oxygen vacancy (V_O) with adjacent aluminum-for-hafnium substitution (2 Al for 2 Hf) near the interface of amorphous In3GaZn2O8 with amorphous HfO2, at a depth of 0.1 Å in amorphous HfO2 from interface 1 / TASK (remark: one site in one model; shallow levels aren't counted; a nearby site is lower; a lower state of another sort isn't counted; includes a wider rearrangement of the stack) / charge state stable throughout the band gap of amorphous In3GaZn2O8: 0.00 e